Simulation summary

Formula & Method & Remark & Result \\
\hline
gas-phase reaction Sc(OtBu)3 → Sc(OtBu)2 + OtBu & CCSD(T)//PBE0-D3(BJ) & not checked against measurements & bond dissociation enthalpy at 298 K 497.4 kJ/mol \\
gas-phase reaction Al(GeH3)Cl2 → AlCl2 + GeH3 & ωB97M-V//PBE0-D3(BJ) & not checked against measurements & bond dissociation enthalpy at 298 K 287.8 kJ/mol; Gibbs free energy change of the reaction at 298 K and 1 bar 247 kJ/mol; Gibbs free energy change of the reaction at 500 K and 1 bar 218 kJ/mol; Gibbs free energy change of the reaction at 700 K and 1 bar 189 kJ/mol \\
gas-phase reaction AlMe(NMe2)2 → Al(NMe2)2 + Me & r²SCAN-D4//PBE0-D3(BJ) & not checked against measurements & bond dissociation enthalpy at 298 K 323.9 kJ/mol \\
gas-phase reaction ZnMeCl → ZnCl + Me & ωB97M-V//PBE0-D3(BJ) & this method missed its lab check & bond dissociation enthalpy at 298 K 317.0 kJ/mol; Gibbs free energy change of the reaction at 298 K and 1 bar 272 kJ/mol; Gibbs free energy change of the reaction at 500 K and 1 bar 241 kJ/mol; Gibbs free energy change of the reaction at 700 K and 1 bar 210 kJ/mol \\
gas-phase reaction SeMe(iPr) → SeMe + iPr & r²SCAN-D4//PBE0-D3(BJ) & - & bond dissociation enthalpy at 298 K 226.6 kJ/mol \\
gas-phase reaction ZnH(NMe2) → Zn(NMe2) + H & ωB97M-V//PBE0-D3(BJ) & - & bond dissociation enthalpy at 298 K 345.5 kJ/mol; Gibbs free energy change of the reaction at 298 K and 1 bar 310 kJ/mol; Gibbs free energy change of the reaction at 500 K and 1 bar 285 kJ/mol; Gibbs free energy change of the reaction at 700 K and 1 bar 260 kJ/mol \\
gas-phase reaction BMe2(NiPr2) → BMe2 + NiPr2 & r²SCAN-D4//PBE0-D3(BJ) & not checked against measurements & bond dissociation enthalpy at 298 K 456.6 kJ/mol \\
the gas-phase reaction B(SiH3)Cl2 → B(SiH3)Cl + Cl & PBE0-D3(BJ) & not checked against measurements & bond dissociation enthalpy at 298 K 487.4 kJ/mol; reaction entropy ΔS_r (298 K, 1 bar) 128 J/(mol K) \\
gas-phase reaction Co(CO)2(NO)(PH3) → Co(CO)(NO)(PH3) + CO & r²SCAN-D4//PBE0-D3(BJ) & this method missed its lab check; the functionals disagree widely; the program warned about an electronic state & bond dissociation enthalpy at 298 K 201.3 kJ/mol \\
the gas-phase reaction Mo(CO)6 → Mo(CO)5 + CO & r²SCAN-D4//PBE0-D3(BJ) & this method missed its lab check & bond dissociation enthalpy at 298 K 170.4 kJ/mol \\
gas-phase reaction Ti(SiH3)(OMe)3 → Ti(OMe)3 + SiH3 & ωB97M(2)//PBE0-D3(BJ) & not checked against measurements & bond dissociation enthalpy at 298 K 207.5 kJ/mol \\
gas-phase reaction SiH3Me → SiH2Me + H & r²SCAN-D4//PBE0-D3(BJ) & - & bond dissociation enthalpy at 298 K 369.2 kJ/mol \\
gas-phase reaction YCp2(tBu) → YCp2 + tBu & ωB97M-V//PBE0-D3(BJ) & not checked against measurements & bond dissociation enthalpy at 298 K 248.4 kJ/mol; Gibbs free energy change of the reaction at 298 K and 1 bar 187 kJ/mol; Gibbs free energy change of the reaction at 500 K and 1 bar 144 kJ/mol; Gibbs free energy change of the reaction at 700 K and 1 bar 103 kJ/mol \\
gas-phase reaction ZnEtCl → ZnEt + Cl & ωB97M-V//PBE0-D3(BJ) & - & bond dissociation enthalpy at 298 K 454.4 kJ/mol; Gibbs free energy change of the reaction at 298 K and 1 bar 414 kJ/mol; Gibbs free energy change of the reaction at 500 K and 1 bar 386 kJ/mol; Gibbs free energy change of the reaction at 700 K and 1 bar 358 kJ/mol \\
gas-phase reaction Zr(OMe)3(SMe) → Zr(OMe)3 + SMe & CCSD(T)//PBE0-D3(BJ) & not checked against measurements & bond dissociation enthalpy at 298 K 350.3 kJ/mol \\
gas-phase reaction TaCl5(OH2) → TaCl5 + H2O & CCSD(T)//PBE0-D3(BJ) & not checked against measurements & bond dissociation enthalpy at 298 K 69.8 kJ/mol \\